DFT results

an O vacancy near the interface of Al2SiO5 on GaN(0001), 1.1 Å into the amorphous Al2SiO5 from interface 2, the N face, (000-1), of GaN against Al2SiO5, total charge 0, reaction: among the atoms of the O vacancy + H2, a step that breaks Al-Si and H-H and forms Al-H, Al-H, Al-H, O-Si and Si-H; r²SCAN (remark: one path at one site in one model; not checked against measurements); initial-state energy relative to the isolated neutral site and gas-phase H₂ 0.16 eV; final-state energy relative to the isolated neutral site and gas-phase H₂ -0.04 eV
O vacancy near the interface of HfO₂ on SiO₂ on Si(110), 0.4 Å into the amorphous SiO2 from interface 3, the second interface of SiO2 with HfO2, total charge 0, reaction: Si-Si + H2 → Si-H + H-Si; RPBE (remark: one path at one site in one model; the reactants have a lower arrangement; not checked against measurements); initial-state energy relative to the isolated neutral site and gas-phase H₂ 0.74 eV